Relaxed structures from a DFT study of O3 adsorbed on bare GaSb(110)

They can include metastable forms and reference structures, such as a clean host or a free molecule. Learned potentials proposed many of the starting structures, and made any amorphous part.

A slab (Ga30O3Sb30), relaxed in r2SCAN+rVV10 with the first 24 atoms held:
63
Lattice="12.9496 0 0 0 12.209 0 0 0 26" pbc="T T F"
Sb 2.157 4.775 5.002
Sb 6.475 4.777 5
Sb 10.793 4.775 5.002
Sb 2.159 10.876 5
Sb 6.475 10.875 5.001
Sb 10.791 10.876 5
Ga 0 3.484 5.759
Ga 4.317 3.487 5.758
Ga 8.633 3.487 5.758
Ga 0 9.585 5.756
Ga 4.316 9.586 5.758
Ga 8.633 9.586 5.758
Sb 0 1.48 7.437
Sb 4.318 1.482 7.436
Sb 8.632 1.482 7.436
Ga 2.156 6.043 7.356
Ga 6.475 6.041 7.355
Ga 10.794 6.043 7.356
Sb 0 7.59 7.443
Sb 4.316 7.584 7.438
Sb 8.634 7.584 7.438
Ga 2.16 12.147 7.351
Ga 6.475 12.145 7.352
Ga 10.789 12.147 7.351
Sb 2.166 4.467 9.5
Ga 4.373 3.003 9.606
Ga 12.905 3.01 9.596
Sb 6.514 4.549 9.586
Sb 10.74 4.52 9.566
Ga 4.357 9.198 9.553
Ga 8.631 9.175 9.591
Ga 12.914 9.19 9.567
Sb 2.158 10.698 9.561
Sb 6.481 10.749 9.633
Sb 10.787 10.741 9.622
Ga 8.621 2.922 9.657
Ga 2.155 6.139 11.487
Ga 2.164 0.205 11.584
Sb 12.89 7.538 11.587
Sb 4.31 7.625 11.625
Ga 10.745 6.032 11.732
Ga 6.455 6.092 11.748
Sb 8.627 7.613 11.729
Sb 8.629 1.371 11.869
Sb 4.385 1.572 11.864
Sb 12.886 1.577 11.853
Ga 6.437 12.003 12.043
Ga 10.827 12.017 12.011
O 1.316 10.093 12.549
O 2.046 11.169 13.196
O 3.497 10.836 13.301
Ga 8.628 3.477 13.428
Ga 4.42 3.682 13.466
Ga 12.847 3.682 13.468
Ga 8.674 9.507 13.57
Ga 0.235 9.01 13.747
Ga 4.059 9.08 13.824
Sb 2.16 5.065 13.933
Sb 6.565 4.937 14.186
Sb 10.694 4.927 14.19
Sb 6.363 10.593 14.318
Sb 10.992 10.612 14.293
Sb 2.138 7.757 15.315

A slab (Ga30O3Sb30), relaxed in r2SCAN+rVV10 with the first 24 atoms held:
63
Lattice="12.9496 0 0 0 12.209 0 0 0 26" pbc="T T F"
Sb 2.157 4.775 5.002
Sb 6.475 4.777 5
Sb 10.793 4.775 5.002
Sb 2.159 10.876 5
Sb 6.475 10.875 5.001
Sb 10.791 10.876 5
Ga 0 3.484 5.759
Ga 4.317 3.487 5.758
Ga 8.633 3.487 5.758
Ga 0 9.585 5.756
Ga 4.316 9.586 5.758
Ga 8.633 9.586 5.758
Sb 0 1.48 7.437
Sb 4.318 1.482 7.436
Sb 8.632 1.482 7.436
Ga 2.156 6.043 7.356
Ga 6.475 6.041 7.355
Ga 10.794 6.043 7.356
Sb 0 7.59 7.443
Sb 4.316 7.584 7.438
Sb 8.634 7.584 7.438
Ga 2.16 12.147 7.351
Ga 6.475 12.145 7.352
Ga 10.789 12.147 7.351
Ga 0 3.039 9.574
Ga 8.626 3.035 9.584
Ga 4.302 3.078 9.569
Sb 2.141 4.6 9.635
Sb 6.479 4.591 9.61
Sb 10.787 4.574 9.582
Ga 4.323 9.105 9.617
Ga 12.94 9.148 9.575
Ga 8.631 9.169 9.553
Sb 2.164 10.649 9.562
Sb 6.463 10.696 9.602
Sb 10.785 10.683 9.559
Sb 0.001 1.393 11.646
Sb 4.288 1.397 11.618
Sb 8.648 1.484 11.739
Sb 0.034 7.603 11.707
Sb 8.668 7.642 11.693
Ga 6.527 6.107 11.816
Ga 10.816 6.083 11.777
Sb 4.291 7.542 11.771
Ga 2.152 12.057 11.812
Ga 10.777 12.108 11.796
Ga 6.49 12.135 11.874
Ga 2.131 5.956 11.969
O 3.973 2.46 13.228
Ga 8.782 3.513 13.367
Ga 0.001 9.586 13.406
Ga 4.318 9.567 13.425
Ga 8.644 9.605 13.419
Ga 12.708 3.149 13.519
Ga 4.747 3.822 14.065
Sb 10.867 4.84 14.147
Sb 2.162 10.869 14.193
Sb 6.474 10.86 14.213
Sb 10.803 10.895 14.175
Sb 6.935 5.08 14.25
O 1.242 3.433 14.478
Sb 1.824 5.3 14.613
O 3.643 4.828 15.066

A slab (Ga30O3Sb30), relaxed in r2SCAN+rVV10 with the first 24 atoms held:
63
Lattice="12.9496 0 0 0 12.209 0 0 0 26" pbc="T T F"
Sb 2.157 4.775 5.002
Sb 6.475 4.777 5
Sb 10.793 4.775 5.002
Sb 2.159 10.876 5
Sb 6.475 10.875 5.001
Sb 10.791 10.876 5
Ga 0 3.484 5.759
Ga 4.317 3.487 5.758
Ga 8.633 3.487 5.758
Ga 0 9.585 5.756
Ga 4.316 9.586 5.758
Ga 8.633 9.586 5.758
Sb 0 1.48 7.437
Sb 4.318 1.482 7.436
Sb 8.632 1.482 7.436
Ga 2.156 6.043 7.356
Ga 6.475 6.041 7.355
Ga 10.794 6.043 7.356
Sb 0 7.59 7.443
Sb 4.316 7.584 7.438
Sb 8.634 7.584 7.438
Ga 2.16 12.147 7.351
Ga 6.475 12.145 7.352
Ga 10.789 12.147 7.351
Sb 6.495 4.514 9.531
Ga 4.287 3.039 9.593
Ga 8.659 3.026 9.572
Ga 12.941 3.066 9.573
Sb 2.141 4.619 9.623
Sb 10.788 4.614 9.607
Ga 4.333 9.13 9.586
Ga 8.641 9.135 9.588
Ga 12.945 9.133 9.605
Sb 2.161 10.663 9.591
Sb 6.48 10.674 9.577
Sb 10.79 10.686 9.588
Sb 4.441 7.474 11.625
Sb 4.288 1.473 11.738
Sb 8.574 1.495 11.723
Sb 12.895 1.513 11.725
Ga 6.554 5.933 11.743
Sb 8.631 7.593 11.745
Sb 0.028 7.664 11.814
Ga 6.437 12.118 11.811
Ga 2.095 12.179 11.777
Ga 10.729 12.18 11.8
Ga 2.202 6.087 11.895
Ga 10.829 6.093 11.853
Ga 4.306 3.483 13.416
Ga 8.622 3.491 13.413
Ga 12.943 3.508 13.415
Ga 8.499 9.617 13.405
Ga 12.628 9.743 13.398
O 2.818 9.387 13.605
Ga 4.828 8.999 13.693
Sb 2.156 4.764 14.213
Sb 6.468 4.786 14.157
Sb 10.779 4.779 14.181
Sb 6.416 10.947 14.218
Sb 10.541 10.992 14.196
Sb 1.778 11.083 14.187
O 2.709 8.259 14.614
O 3.976 8.275 15.234

A slab (Ga30O3Sb30), relaxed in r2SCAN+rVV10 with the first 24 atoms held:
63
Lattice="12.9496 0 0 0 12.209 0 0 0 26" pbc="T T F"
Sb 2.157 4.775 5.002
Sb 6.475 4.777 5
Sb 10.793 4.775 5.002
Sb 2.159 10.876 5
Sb 6.475 10.875 5.001
Sb 10.791 10.876 5
Ga 0 3.484 5.759
Ga 4.317 3.487 5.758
Ga 8.633 3.487 5.758
Ga 0 9.585 5.756
Ga 4.316 9.586 5.758
Ga 8.633 9.586 5.758
Sb 0 1.48 7.437
Sb 4.318 1.482 7.436
Sb 8.632 1.482 7.436
Ga 2.156 6.043 7.356
Ga 6.475 6.041 7.355
Ga 10.794 6.043 7.356
Sb 0 7.59 7.443
Sb 4.316 7.584 7.438
Sb 8.634 7.584 7.438
Ga 2.16 12.147 7.351
Ga 6.475 12.145 7.352
Ga 10.789 12.147 7.351
Ga 0.023 3.044 9.568
Ga 8.581 2.979 9.645
Ga 4.293 3.062 9.568
Sb 10.782 4.513 9.568
Sb 2.157 4.619 9.59
Sb 6.46 4.596 9.598
Ga 8.638 9.129 9.567
Ga 0.008 9.156 9.587
Ga 4.307 9.161 9.555
Sb 2.155 10.708 9.598
Sb 6.484 10.665 9.62
Sb 10.791 10.694 9.597
Sb 8.7 7.444 11.622
Sb 0.035 1.519 11.723
Sb 4.39 1.47 11.655
Sb 0.021 7.596 11.735
Ga 10.832 0.004 11.81
Sb 8.594 1.427 11.85
Ga 10.871 5.959 11.786
Ga 2.208 6.093 11.83
Ga 6.404 6.083 11.835
Sb 4.314 7.724 11.75
Ga 2.199 12.2 11.828
Ga 6.558 11.902 12.026
O 7.436 10.333 13.016
Ga 9.138 9.521 13.064
Ga 4.299 3.446 13.35
Ga 0.016 3.507 13.419
Ga 8.617 3.51 13.444
Ga 0.078 9.594 13.418
O 5.274 11.729 13.516
Ga 4.261 9.638 13.631
Sb 2.185 4.788 14.163
Sb 6.43 4.785 14.16
Sb 10.8 4.781 14.182
Sb 10.924 10.947 14.188
Sb 2.114 10.984 14.223
Sb 6.628 9.837 14.822
O 5.944 11.719 14.833
